Simulation summary

We ran HSE06 on Li₂CuVS₃Se (Cm, #8) and found that its volumetric mass density is 2.549 g/cm³, its mean nearest-neighbour distance is 2.258 angstrom, its unit-cell parameter a is 8.415 angstrom, its b-axis lattice constant is 8.644 angstrom, its cell length c is 5.441 angstrom and its conventional-cell β is 92.01 °.